Computed values

At the r²SCAN level, an O vacancy with 2 neighboring O replaced by 2 N, near the a-HfO2/a-In2O3 interface (depth in a-HfO2 = 1.0 Å, relative to interface 1) (remark: one site in one model; one charge is only metastable; involves a charge at which two N have bonded as N2 or its anion; the defect moves or rebonds away from this site; an unsure charge correction; its depth differs with its charge; the same calculation in HSE06 missed its lab check) shows a defect level (+6/+5) above E_V of a-In2O3 of 1.42 eV.

At the rev-vdW-DF2//r²SCAN+rVV10 level, the etch step CH3Cl(g) → CH3 (on 1 As) + Cl (on 1 In) (CH3Cl breaking its C-Cl bond) on clean In0.5Ga0.5As(110) surface (A_cell = 1.46 nm²) (remark: not checked against measurements; the alloy is an ordered stand-in) shows an energy barrier from the adsorbed reactants to the transition state of 0.59 eV, a transition state energy E_TS referenced to the free reactants of 0.12 eV, a reverse barrier of 1.43 eV and an overall activation energy (maximum energy increase from any state to any subsequent state) of 0.59 eV.

According to rev-vdW-DF2, an ordered monolayer of the alkyne C12H5F17 (R-C≡CH → RCC* + ½ H2, R = 1H,1H,2H,2H-perfluorodecyl) on clean Ni(111) single-crystal surface (1-molecule cell, 3.21 molecules/nm²) (remark: this kind of calculation missed its lab check; such changes were mostly too negative) has a ΔΦ of -0.10 eV.

At the r²SCAN+rVV10 level, the reaction Ge-Se + NH3 → Ge-NH2 + H-Se of one molecule with one Ge-Se bond in amorphous GeSe network (at one 2.43 Å bond picked for a low transition state, with the attacked Ge bonded to 2 Se and 2 Ge, and the leaving Se to 2 Ge at an angle of 94° to the bond, at the transition state) (remark: a learned potential made the glass; the highest of 2 saddles) shows a q_Bader(attacked Ge) of 0.78 e, a leaving Se Bader charge of -0.24 e, a q_Bader(N of the molecule) of -1.34 e and a QTAIM charge of the transferred H atom of 0.07 e.

According to r²SCAN, 7.6×10²⁰ cm⁻³ Se-doped SiC (polytype 3C, F-43m, C-site dopant fraction 1.56%) (periodic charge-neutral doping, pristine r2SCAN lattice constants, SOC not included) (remark: not checked against measurements) has a zone-folding-corrected Fermi velocity ratio v_F(doped)/v_F(undoped band) of 1, a band-unfolding weight on the Fermi surface of 78 %, a Se character of the band at the Fermi surface of 2.8 % and a percentage contribution of the replaced atom to the undoped band at the Fermi level of 0.4 %.

At the ωB97M-V/SMD//B3LYP-D4 with 12 explicit outer waters plus a DLPNO-CCSD(T) correction found without them level, aqueous [GeF2(OH)2(H2O)2] + 2 e⁻ ⇌ [GeOF2]²⁻ + 3 H2O (remark: the method's mean absolute error on like measurements is 0.08 V) shows an E°_red (vs. SHE) of -0.62 V.

According to HSE, nitrogen on the tellurium site (NTe) in Mg3CdTe4 (#215) (ordered phase of the alloy) (remark: a lower state may be missing; a charge may not be stable; not checked against measurements) has a zero-phonon line (ZPL) for electron capture at q = 0 of 2.39 eV, a relaxation energy E_rel (electron capture, initial charge 0) of 1.71 eV, an average phonon energy for electron capture in charge state 0 of 19 meV, a S (Huang–Rhys, lower bound) for e⁻ capture at q = 0 of 89.1 and a classical barrier height E_b for radiationless electron capture at defect charge 0 of 0.07 eV.

At the RPBE on r²SCAN geometries level, an extra Li atom in amorphous Ni60Nb40 (relaxed from the largest voids, mean over sites) (remark: not checked against measurements; a learned potential made the glass) shows an incorporation energy with respect to bulk Li of 0.90 eV.

At the r²SCAN+rVV10 level, the reaction Si-O + H2S → Si-SH + H-O of one molecule with one Si-O bond in a-SiOC (9 at.% C, H-free, Si42C10O64 supercell) (at one 1.67 Å bond picked for a low transition state and for a low product, with the attacked Si bonded to 4 O, and the leaving O to 2 Si at an angle of 133° to the bond, with the molecule beside it, before it reacts) (remark: the glass is a bond-switching model) shows a q_Bader(attacked Si) of 3.26 e, a leaving O Bader charge of -1.62 e, a q_Bader(S of the molecule) of 0.08 e and a QTAIM charge of the transferred H atom of -0.02 e.

According to HSE06 on r²SCAN geometries, a Zn atom (bonded to 4 O; 3.21 Å from the defect) at interstitial H (charge -1; as a hydroxyl; nearest metals Zn at 2.5 Å, In at 2.8 Å, Zn at 2.9 Å, Zn at 3.1 Å and In at 3.1 Å) in a-In-Zn-O (cation ratio In:Zn = 1:2) (remark: such values missed their lab check; a learned potential made the glass; it may ionize in a larger cell; metals trap two of the electrons, and in HSE06 such forms are almost never as stable as charge +1) has a zinc-67 quadrupolar coupling C_Q of -24.7 MHz.

At the r²SCAN+rVV10 level, the reaction Si-O + H2 → Si-H + H-O of one molecule with one Si-O bond in densified a-SiO2 (scission of a representative 1.63 Å bond, with 4 O around the attacked silicon and 2 Si subtending 131° at the leaving oxygen) (remark: the glass is a bond-switching model) shows a ΔZPE of the pre-reaction complex (vs. free molecule + bare glass) of 0.11 eV and a ZPVE contribution to the reaction energy ΔE_r (w.r.t. the gas-phase reactant and guest-free glass) of 0.25 eV.

At the r²SCAN level, vacancy-mediated zinc diffusion in Ti2AlN (#194) (on the Al sublattice, in a pair with one Al vacancy) (remark: this method missed its lab check; diffusion in real samples may be far faster) shows an equilibrium-vacancy diffusion activation energy with μ_Al set to bulk Al of 4.05 eV.